PET-MAD-S 1.6 (machine-learned potential) run on titanium tin oxide (Ti₃SnO₈) (Immm) (remark: doubtful: the cell and its end members may not have kept one structure) finished: energy of mixing from TiO2 and SnO2 in the P42/mnm structure = 25.29 meV/atom